First-principles data

| compound | symmetry | system | method | remark | result |
|---|---|---|---|---|---|
| CuInLa | P-62m, no. 189 | (10-10) surface plane, 6.4 Å film | r²SCAN+SOC | - | electron work function 2.66 eV |
| rock-salt ScSe | Fm-3m | Ti substituting for Sc, 1 in 16 | HSE06 | doubtful: it includes the strain energy of another functional's geometry | energy of substitution 1.10 eV |
| Cu4Mo | I4/mmm, no. 139 | (110) surface plane, 5.4 Å film | HSE06 | doubtful: it includes the strain energy of another functional's geometry | surface energy σ 2.01 J/m2 |
| Se7Ta2TeW2 | Pm, no. 6 | neutral W vacancy (V_W) (next to 4 Se and 2 Te), 24-atom cell, from the pure elements | rVV10 | - | defect formation enthalpy ΔH_f 1.92 eV |
| Mn2Se3V | Pm, no. 6 | neutral Se vacancy (Vac_Se) (next to 2 Mn and 2 V), 24-atom cell | HSE06 | doubtful: the moment doesn't fit the electron count, so bands are partly filled on this k-mesh | theoretical largest energy gap near the Fermi level 0.372 eV; theoretical occupied-unoccupied gap 0.000 eV; net spin magnetic moment per cell 1 μB; largest local spin magnetic moment μ_spin 4.249 μB |
| S2Se8Sn4Ti | P3m1, no. 156 | P-for-S substitution (P_S) (site 2 of 2), 1 in 6 | N12 | doubtful: it includes the strain energy of another functional's geometry | energy of substitution 1.75 eV |
| FeCo2PtNi4 | P4mm | neutral Ni vacancy (next to 4 Co, 4 Ni and 4 Pt), 32-atom cell, from the pure elements | PET-OMat-S (machine-learned potential) | - | defect formation enthalpy ΔH_f 1.39 eV |
| hexagonal LaBr3 | P63/m | O substituting for Br, 8.33% O | PBEsol | - | net spin magnetic moment per cell 1 μB; largest local spin magnetic moment μ_spin 0.429 μB |